Relaxed structures from a DFT study of Zn on Ga's site at the threading mixed (a+c) dislocation in GaN (P63mc)

They can include metastable forms and reference structures, such as a clean host or a free molecule. Learned potentials proposed many of the starting structures, and made any amorphous part.

The defect in the dipole's cell (Ga335N336Zn, charge -1), relaxed in r2SCAN:
672
Lattice="19.2073 -19.3712 2.4399 18.9034 19.3712 -3.2153 0 0 10.3674" pbc="T T T"
N 16.965 11.983 -1.865
N 21.712 9.214 -1.774
N 20.176 11.983 -1.756
N 23.341 11.995 -1.791
N 15.562 14.817 -1.822
N 18.755 14.77 -1.653
Ga 13.676 10.184 -1.564
N 21.934 14.763 -1.633
Ga 28.044 7.446 -1.503
Ga 26.452 10.161 -1.369
N 20.64 17.539 -1.427
N 17.466 17.578 -1.431
Ga 16.896 10.121 -1.278
Ga 15.349 12.97 -1.322
Ga 24.914 7.424 -1.199
Ga 23.3 10.159 -1.178
Ga 24.94 12.915 -1.183
Ga 26.621 4.715 -1.124
Ga 18.548 7.352 -1.141
Ga 21.758 7.389 -1.084
Ga 20.115 10.135 -1.148
Ga 18.575 12.903 -1.129
Ga 21.776 12.908 -1.088
Ga 17.16 15.693 -1.004
Ga 20.335 4.614 -0.912
Ga 23.511 4.647 -0.937
Ga 20.368 15.673 -0.935
Ga 28.589 2.083 -0.795
Ga 25.457 1.911 -0.695
Ga 19.085 18.451 -0.709
Ga 35.332 0.967 -0.617
Ga 32.198 1.255 -0.613
Ga 19.14 1.824 -0.623
Ga 22.3 1.866 -0.632
Ga 30.311 -0.527 -0.491
N 32.565 4.779 -0.362
Ga 24.215 -0.89 -0.326
Ga 27.354 -0.812 -0.345
N 7.08 4.641 -0.281
Ga 12.85 0.539 -0.126
Ga 34.168 3.779 -0.108
N 10.354 4.576 -0.115
N 8.861 7.397 -0.068
Ga 26.19 -3.636 0.01
Ga 9.883 0.841 0.031
Ga 6.733 0.912 0.04
Ga 3.568 0.919 0.053
N 10.525 10.211 0.087
Ga 29.442 -3.576 0.204
N 12.119 7.326 0.214
Ga 16.79 -3.799 0.319
Ga 5.444 3.696 0.264
Ga 8.655 3.666 0.33
N 29.565 4.787 0.277
N 13.718 4.409 0.403
N 27.984 7.466 0.437
N 13.725 10.183 0.411
Ga 7.211 6.471 0.451
Ga 11.927 3.579 0.556
Ga 10.429 6.418 0.635
N 15.329 7.285 0.588
N 26.408 10.181 0.576
Ga 31.254 -6.258 0.689
N 12.203 -4.773 0.729
Ga 31.197 4.044 0.732
N 24.893 7.418 0.747
N 16.92 10.123 0.689
N 15.387 12.977 0.652
Ga 15.398 -6.589 0.837
N 26.595 4.69 0.818
N 18.566 7.331 0.822
N 20.117 10.135 0.809
N 23.28 10.167 0.773
N 18.581 12.919 0.832
N 24.898 12.945 0.766
N 10.643 -7.438 0.887
N 17.128 4.505 0.927
Ga 29.611 6.593 0.89
N 21.76 7.375 0.87
Ga 12.084 9.214 0.855
N 21.755 12.928 0.866
N 33.515 -1.559 1.027
N 20.361 4.581 1.048
N 23.522 4.623 1.014
Ga 13.673 6.294 1.014
N 17.16 15.734 0.965
N 20.34 15.707 1.022
Ga 13.844 -9.272 1.077
Ga 28.02 9.269 1.064
Ga 13.706 12.065 1.055
N 7.552 -7.388 1.238
Ga 13.845 -4.064 1.189
N 28.638 2.008 1.156
Ga 15.276 9.181 1.183
N 19.054 18.498 1.247
Ga 12.276 -6.586 1.338
N 9.228 -4.667 1.269
Zn 33.224 -3.501 1.307
N 35.365 1.056 1.341
N 32.212 1.387 1.319
N 19.166 1.78 1.336
N 22.329 1.834 1.325
N 25.488 1.876 1.263
Ga 26.503 6.531 1.317
Ga 24.879 9.249 1.343
Ga 16.935 11.988 1.348
N 30.297 -0.524 1.435
N 16.01 1.636 1.353
Ga 28.198 3.835 1.41
Ga 16.951 6.403 1.402
Ga 18.509 9.202 1.403
Ga 23.341 11.992 1.442
Ga 15.475 14.815 1.417
Ga 10.693 -9.242 1.504
N 6.165 -4.608 1.497
Ga 20.189 6.452 1.549
Ga 23.371 6.48 1.521
Ga 21.716 9.226 1.456
Ga 20.158 11.979 1.469
N 11.203 -1.987 1.564
N 24.237 -0.924 1.629
N 27.366 -0.847 1.604
Ga 15.605 3.511 1.587
Ga 21.909 14.747 1.596
Ga 18.714 14.75 1.565
N 8.061 -1.851 1.684
N 14.762 -1.367 1.705
N 17.901 -1.058 1.724
N 21.078 -0.965 1.661
Ga 18.81 3.653 1.744
Ga 25.138 3.733 1.683
Ga 9.165 -6.506 1.782
N 4.901 -1.831 1.761
Ga 35.149 -0.836 1.756
N 12.833 0.568 1.804
Ga 21.997 3.698 1.769
N 34.143 3.878 1.827
Ga 17.435 17.539 1.787
Ga 20.606 17.514 1.8
Ga 10.831 -3.824 1.851
N 23.022 -3.712 1.94
Ga 32.123 -0.577 1.887
N 19.869 -3.751 2.02
N 26.22 -3.672 1.971
N 3.598 0.944 2.009
N 6.759 0.939 1.994
N 9.898 0.881 1.983
Ga 23.968 0.95 2.043
Ga 27.15 1.033 1.984
Ga 30.341 1.446 2.023
N 23.07 -14.725 2.125
Ga 7.768 -3.709 2.135
N 29.465 -3.539 2.143
Ga 17.669 0.83 2.105
Ga 20.805 0.91 2.078
Ga 33.842 2.021 2.133
N 19.901 -14.72 2.197
N 24.828 -11.969 2.25
N 21.62 -6.488 2.187
N 24.813 -6.46 2.163
Ga 14.654 0.577 2.25
N 5.471 3.72 2.221
N 21.63 -11.98 2.272
N 23.268 -9.226 2.258
N 26.486 -9.198 2.311
N 28.055 -6.397 2.303
N 16.769 -3.883 2.256
Ga 4.635 -3.691 2.256
Ga 29.046 -1.669 2.338
N 8.686 3.699 2.292
N 16.782 -14.656 2.394
N 18.474 -11.968 2.438
N 20.092 -9.247 2.362
N 18.472 -6.539 2.375
Ga 19.554 -1.884 2.439
Ga 22.716 -1.84 2.38
Ga 25.881 -1.791 2.369
Ga 12.879 -1.4 2.406
Ga 9.706 -1.004 2.386
N 7.232 6.487 2.411
Ga 19.606 -18.452 2.531
Ga 16.391 -2.036 2.534
Ga 3.349 -0.923 2.491
Ga 6.522 -0.931 2.452
N 11.959 3.596 2.514
N 16.937 -9.257 2.625
N 31.068 3.782 2.554
N 10.464 6.431 2.602
Ga 21.476 -15.685 2.728
N 31.356 -6.278 2.681
Ga 21.488 -4.623 2.687
Ga 24.662 -4.583 2.658
Ga 11.563 1.701 2.713
Ga 2.045 1.847 2.737
Ga 8.386 1.818 2.724
Ga 5.213 1.85 2.712
Ga 18.336 -15.679 2.845
N 15.334 -11.937 2.762
Ga 23.238 -7.371 2.839
N 15.339 -6.561 2.776
Ga 27.923 -4.489 2.772
N 29.543 6.544 2.829
N 12.119 9.198 2.829
Ga 20.062 -12.92 2.946
Ga 23.224 -12.908 2.853
Ga 21.697 -10.154 2.938
Ga 24.876 -10.124 2.907
Ga 26.446 -7.323 2.887
Ga 18.387 -4.684 2.859
Ga 7.099 4.614 2.94
Ga 32.674 4.693 2.886
Ga 28.088 -10.107 3.027
N 13.786 -9.241 3.018
Ga 20.088 -7.411 2.952
N 13.727 -3.781 3.007
N 13.736 6.299 2.992
N 27.969 9.244 3.005
N 13.727 12.066 3.029
Ga 18.552 -10.164 3.123
Ga 29.689 -7.255 3.116
Ga 10.36 4.535 3.098
Ga 8.85 7.382 3.148
Ga 16.938 -12.888 3.187
N 12.204 -11.897 3.209
Ga 16.968 -7.442 3.239
N 15.31 9.172 3.156
N 12.214 -6.529 3.278
Ga 15.318 -4.723 3.332
N 33.173 -3.49 3.312
N 28.096 3.747 3.349
N 26.447 6.489 3.261
N 24.852 9.233 3.29
Ga 10.488 10.197 3.296
N 16.963 11.993 3.316
N 10.637 -9.209 3.445
Ga 31.462 -4.423 3.367
N 16.979 6.38 3.369
Ga 12.08 7.305 3.424
N 18.527 9.194 3.365
N 21.712 9.215 3.409
N 20.175 11.985 3.428
N 23.341 11.995 3.393
N 15.512 14.841 3.394
Ga 15.413 -10.146 3.455
N 15.54 3.521 3.524
Ga 29.699 4.748 3.522
N 20.18 6.426 3.506
N 23.337 6.448 3.471
N 18.745 14.769 3.529
Ga 13.829 -12.811 3.606
N 25.068 3.681 3.629
Ga 13.76 4.424 3.641
Ga 13.68 10.174 3.623
N 21.931 14.763 3.551
Ga 13.84 -7.447 3.675
N 9.106 -6.465 3.725
N 35.122 -0.798 3.712
N 18.767 3.621 3.703
N 21.945 3.655 3.723
Ga 28.042 7.448 3.681
N 17.462 17.576 3.749
N 10.737 -3.741 3.787
N 32.092 -0.554 3.826
Ga 15.296 7.297 3.799
Ga 26.451 10.162 3.815
N 20.637 17.538 3.757
Ga 12.266 -10.112 3.876
N 27.081 0.976 3.944
Ga 16.896 10.123 3.906
Ga 15.347 12.951 3.869
Ga 12.351 -4.73 3.974
N 20.75 0.861 4.031
N 23.903 0.896 3.999
N 30.284 1.357 3.964
Ga 18.548 7.353 4.042
Ga 24.913 7.424 3.985
Ga 20.116 10.135 4.036
Ga 23.3 10.159 4.006
Ga 24.94 12.915 4.001
Ga 10.709 -7.419 4.132
N 7.705 -3.66 4.082
N 17.62 0.789 4.054
N 33.843 2.099 4.084
Ga 17.084 4.558 4.14
Ga 26.62 4.715 4.06
Ga 21.758 7.389 4.099
Ga 18.577 12.902 4.058
Ga 21.776 12.908 4.097
N 4.588 -3.652 4.207
Ga 33.473 -1.728 4.229
N 14.617 0.549 4.183
Ga 23.511 4.647 4.247
Ga 17.17 15.701 4.195
Ga 20.366 15.673 4.25
N 22.662 -1.891 4.334
N 25.829 -1.847 4.325
N 28.974 -1.756 4.299
N 12.825 -1.327 4.342
N 9.649 -0.953 4.345
Ga 20.335 4.614 4.271
N 19.502 -1.938 4.394
N 3.305 -0.881 4.446
N 6.468 -0.884 4.408
Ga 28.589 2.087 4.39
N 19.635 -18.416 4.487
Ga 7.577 -7.389 4.479
Ga 9.256 -4.693 4.512
N 16.389 -2.114 4.485
Ga 25.459 1.911 4.489
Ga 19.085 18.451 4.477
N 21.437 -4.664 4.639
N 24.632 -4.62 4.617
Ga 35.338 0.976 4.563
Ga 32.203 1.265 4.572
Ga 15.987 1.714 4.575
Ga 19.141 1.824 4.561
Ga 22.301 1.865 4.552
N 21.497 -15.659 4.681
Ga 6.156 -4.624 4.733
N 27.903 -4.551 4.743
Ga 30.321 -0.517 4.689
N 11.501 1.782 4.672
N 2.002 1.89 4.69
N 5.172 1.891 4.667
N 8.347 1.865 4.681
N 18.348 -15.634 4.794
N 23.233 -12.891 4.807
N 23.215 -7.388 4.794
N 18.311 -4.741 4.804
Ga 11.151 -2.073 4.798
Ga 27.364 -0.812 4.839
N 32.571 4.788 4.823
N 20.058 -12.899 4.895
N 21.682 -10.151 4.889
N 24.879 -10.123 4.865
N 20.043 -7.429 4.899
N 26.442 -7.345 4.851
Ga 8.028 -1.884 4.911
Ga 14.735 -1.284 4.943
Ga 17.883 -0.996 4.946
Ga 21.058 -0.926 4.888
Ga 24.22 -0.89 4.857
N 7.08 4.64 4.902
N 28.106 -10.116 4.992
Ga 4.87 -1.854 4.989
N 16.912 -12.858 5.128
N 18.518 -10.161 5.068
N 29.71 -7.296 5.089
Ga 12.85 0.539 5.057
Ga 34.17 3.784 5.076
N 10.354 4.575 5.069
N 8.86 7.392 5.115
N 16.901 -7.47 5.182
Ga 23.007 -3.678 5.167
Ga 26.209 -3.634 5.192
Ga 9.883 0.841 5.215
Ga 3.569 0.919 5.237
Ga 6.734 0.912 5.224
Ga 18.095 -17.499 5.251
N 15.201 -4.813 5.27
N 31.29 -4.411 5.297
Ga 19.86 -3.71 5.253
N 10.519 10.198 5.267
Ga 19.955 -14.754 5.431
Ga 23.106 -14.752 5.354
N 15.359 -10.157 5.396
Ga 21.623 -6.462 5.419
Ga 24.8 -6.431 5.389
Ga 29.483 -3.563 5.396
Ga 5.445 3.695 5.447
N 12.119 7.322 5.398
N 13.766 -12.834 5.546
Ga 21.662 -11.99 5.505
Ga 24.839 -11.977 5.475
Ga 23.276 -9.215 5.488
Ga 26.474 -9.19 5.533
Ga 28.023 -6.378 5.523
Ga 16.792 -3.799 5.503
Ga 8.655 3.665 5.513
N 29.556 4.796 5.46
Ga 16.859 -14.706 5.634
Ga 20.12 -9.238 5.598
N 13.766 -7.479 5.616
Ga 18.496 -6.51 5.615
N 13.718 4.408 5.587
Ga 7.21 6.469 5.634
N 27.982 7.469 5.621
N 13.723 10.177 5.596
Ga 18.528 -11.987 5.677
Ga 11.927 3.578 5.74
N 12.203 -10.135 5.816
Ga 10.428 6.416 5.819
N 15.329 7.283 5.772
N 26.407 10.183 5.759
N 15.379 12.963 5.832
Ga 16.986 -9.267 5.866
Ga 31.273 -6.299 5.888
N 12.204 -4.772 5.912
Ga 31.192 4.069 5.907
N 24.892 7.418 5.931
N 16.92 10.121 5.871
N 24.897 12.946 5.95
Ga 15.403 -11.97 6.003
Ga 15.398 -6.588 6.021
N 26.594 4.689 6.002
N 18.566 7.33 6.006
Ga 12.082 9.21 6.04
N 20.117 10.135 5.993
N 23.28 10.167 5.956
N 18.576 12.918 6.018
N 10.643 -7.437 6.071
N 17.128 4.505 6.111
Ga 29.608 6.6 6.076
N 21.76 7.375 6.054
N 21.754 12.929 6.05
N 17.149 15.734 6.147
N 33.493 -1.644 6.197
N 20.362 4.581 6.232
N 23.522 4.623 6.198
Ga 13.673 6.293 6.198
Ga 28.019 9.271 6.248
Ga 13.692 12.063 6.246
N 20.334 15.706 6.205
Ga 13.844 -9.271 6.261
N 28.642 2.006 6.341
N 7.552 -7.388 6.422
Ga 13.846 -4.064 6.373
N 25.491 1.875 6.447
Ga 15.275 9.18 6.368
N 19.049 18.497 6.43
Ga 12.272 -11.933 6.452
Ga 12.276 -6.585 6.522
N 9.227 -4.667 6.453
Ga 33.169 -3.527 6.453
N 35.358 1.034 6.524
N 32.23 1.344 6.513
N 16.01 1.636 6.537
N 19.166 1.78 6.52
N 22.33 1.834 6.509
Ga 26.503 6.531 6.501
Ga 24.879 9.249 6.527
Ga 16.931 11.985 6.537
N 30.299 -0.538 6.616
Ga 28.197 3.834 6.596
Ga 16.951 6.403 6.586
Ga 18.509 9.202 6.587
Ga 21.716 9.227 6.64
Ga 23.34 11.993 6.626
Ga 15.455 14.801 6.607
Ga 10.692 -9.241 6.687
N 6.164 -4.608 6.681
N 11.203 -1.987 6.748
Ga 20.189 6.452 6.732
Ga 23.371 6.48 6.704
Ga 20.156 11.98 6.654
N 21.078 -0.965 6.845
N 24.239 -0.924 6.812
N 27.369 -0.852 6.788
Ga 15.605 3.511 6.77
Ga 21.906 14.748 6.78
Ga 18.706 14.75 6.754
N 8.06 -1.851 6.868
N 4.9 -1.832 6.945
N 14.763 -1.367 6.889
N 17.901 -1.058 6.908
Ga 35.145 -0.855 6.943
Ga 18.81 3.653 6.928
Ga 25.137 3.733 6.866
Ga 9.164 -6.505 6.966
Ga 10.831 -3.824 7.035
N 12.833 0.568 6.987
Ga 21.997 3.698 6.953
N 34.144 3.868 7.011
Ga 17.429 17.536 6.977
Ga 20.603 17.514 6.984
N 23.025 -3.712 7.123
Ga 32.119 -0.591 7.078
N 18.051 -17.45 7.206
N 19.87 -3.75 7.204
N 26.227 -3.674 7.152
N 3.596 0.943 7.192
N 6.759 0.939 7.178
N 9.898 0.881 7.166
Ga 23.969 0.95 7.227
Ga 27.152 1.031 7.167
Ga 30.348 1.444 7.206
N 23.071 -14.725 7.309
N 24.812 -6.461 7.346
Ga 7.768 -3.709 7.319
N 29.487 -3.561 7.339
Ga 17.67 0.83 7.288
Ga 20.806 0.91 7.261
Ga 33.846 2.012 7.32
N 19.903 -14.718 7.381
N 24.827 -11.97 7.433
N 23.268 -9.226 7.442
N 21.62 -6.488 7.371
N 16.769 -3.883 7.44
Ga 4.633 -3.691 7.439
Ga 14.654 0.577 7.434
N 5.47 3.719 7.405
N 21.631 -11.98 7.456
N 20.093 -9.246 7.545
N 26.484 -9.201 7.495
N 28.053 -6.406 7.487
Ga 29.046 -1.673 7.526
N 8.686 3.698 7.476
N 16.785 -14.653 7.578
N 18.476 -11.967 7.622
N 18.473 -6.538 7.558
Ga 19.555 -1.884 7.623
Ga 22.716 -1.84 7.564
Ga 25.881 -1.792 7.553
Ga 12.879 -1.4 7.59
Ga 9.706 -1.004 7.57
Ga 6.522 -0.931 7.636
N 7.231 6.485 7.595
Ga 19.608 -18.451 7.713
Ga 16.391 -2.036 7.718
Ga 3.348 -0.924 7.675
N 11.959 3.596 7.697
N 31.069 3.768 7.723
N 16.938 -9.255 7.808
N 31.338 -6.322 7.85
Ga 24.663 -4.584 7.841
N 10.464 6.43 7.786
Ga 21.477 -15.685 7.911
N 15.336 -11.934 7.945
Ga 21.489 -4.623 7.871
Ga 11.563 1.701 7.897
Ga 2.044 1.846 7.921
Ga 5.212 1.85 7.896
Ga 8.385 1.818 7.908
Ga 18.338 -15.676 8.029
Ga 23.224 -12.908 8.037
Ga 23.238 -7.371 8.023
N 15.34 -6.56 7.96
Ga 18.387 -4.684 8.043
Ga 27.915 -4.498 7.957
N 29.546 6.539 8.014
N 12.116 9.198 8.013
Ga 20.063 -12.919 8.13
Ga 21.697 -10.154 8.122
Ga 24.875 -10.125 8.091
Ga 20.089 -7.41 8.135
Ga 26.443 -7.327 8.072
Ga 7.099 4.613 8.124
Ga 32.675 4.684 8.068
Ga 28.084 -10.114 8.211
N 13.787 -9.24 8.201
N 13.727 -3.781 8.191
N 13.735 6.299 8.176
N 27.97 9.242 8.189
N 13.711 12.078 8.219
Ga 18.553 -10.163 8.307
Ga 29.679 -7.277 8.308
Ga 10.36 4.534 8.281
Ga 8.849 7.38 8.332
N 15.306 9.175 8.34
Ga 16.939 -12.886 8.37
N 12.204 -11.895 8.393
Ga 16.969 -7.441 8.423
N 33.112 -3.547 8.397
N 26.447 6.488 8.445
N 12.214 -6.528 8.461
Ga 15.318 -4.722 8.516
Ga 31.328 -4.443 8.498
N 28.098 3.745 8.533
N 18.528 9.191 8.549
N 24.852 9.232 8.474
Ga 10.484 10.196 8.481
Ga 15.414 -10.144 8.638
N 10.637 -9.207 8.629
N 16.977 6.38 8.553
Ga 12.08 7.306 8.607
N 15.539 3.521 8.708
Ga 29.705 4.74 8.707
N 20.18 6.426 8.69
N 23.337 6.448 8.655
Ga 13.832 -12.803 8.791
N 25.068 3.681 8.813
Ga 13.76 4.424 8.825
Ga 13.84 -7.446 8.859
N 9.106 -6.464 8.909
N 35.105 -0.819 8.891
N 18.766 3.621 8.886
N 21.945 3.655 8.907
N 10.737 -3.74 8.971
N 32.081 -0.577 9.011
Ga 15.295 7.299 8.982
Ga 12.265 -10.11 9.06
N 27.078 0.976 9.127
N 30.282 1.347 9.143
Ga 12.351 -4.729 9.158
N 17.619 0.789 9.238
N 20.749 0.861 9.215
N 23.901 0.897 9.183
Ga 10.708 -7.418 9.315
N 7.704 -3.66 9.265
N 33.839 2.089 9.267
Ga 17.083 4.559 9.324
N 4.585 -3.652 9.391
N 14.617 0.549 9.367
N 22.658 -1.891 9.518
N 25.82 -1.847 9.507
N 28.957 -1.756 9.478
Ga 33.456 -1.741 9.461
N 12.825 -1.326 9.526
N 9.649 -0.952 9.529
N 19.5 -1.938 9.577
N 3.302 -0.881 9.629
N 6.467 -0.884 9.591
N 19.633 -18.418 9.67
Ga 7.577 -7.388 9.662
Ga 9.256 -4.692 9.696
N 16.387 -2.114 9.669
N 21.432 -4.665 9.822
N 24.618 -4.622 9.799
Ga 15.986 1.714 9.758
N 21.495 -15.66 9.865
Ga 6.155 -4.623 9.916
N 27.86 -4.556 9.919
N 11.501 1.783 9.855
N 2 1.889 9.874
N 5.171 1.891 9.851
N 8.347 1.866 9.865
N 18.345 -15.641 9.979
N 23.232 -12.892 9.991
N 24.876 -10.126 10.048
N 23.211 -7.389 9.978
N 26.434 -7.35 10.035
N 18.308 -4.741 9.988
Ga 11.15 -2.073 9.981
N 20.056 -12.902 10.079
N 21.68 -10.152 10.073
N 20.041 -7.431 10.083
Ga 8.028 -1.884 10.095
Ga 14.734 -1.284 10.126
Ga 17.882 -0.996 10.129
Ga 21.055 -0.926 10.072
N 28.102 -10.121 10.177
Ga 4.869 -1.854 10.173
N 16.911 -12.861 10.312
N 18.517 -10.162 10.251
N 29.694 -7.311 10.278
Ga 18.092 -17.507 10.434
N 16.9 -7.471 10.365
N 31.15 -4.447 10.377
Ga 19.857 -3.711 10.437
Ga 23 -3.678 10.351
Ga 23.105 -14.753 10.538
N 15.2 -4.813 10.453
Ga 19.953 -14.757 10.615
N 15.358 -10.159 10.58
Ga 21.621 -6.462 10.603
Ga 24.796 -6.432 10.572
N 13.766 -12.841 10.731
Ga 21.66 -11.992 10.689
Ga 24.838 -11.978 10.659
Ga 23.274 -9.216 10.672
Ga 26.472 -9.193 10.717
Ga 28.015 -6.379 10.703
Ga 16.858 -14.71 10.818
Ga 20.119 -9.239 10.782
N 13.765 -7.48 10.799
Ga 18.495 -6.511 10.799
Ga 18.526 -11.988 10.861
N 12.203 -10.137 10.999
Ga 16.985 -9.268 11.05
Ga 15.402 -11.973 11.187
Ga 12.273 -11.936 11.636
N 18.046 -17.456 12.388
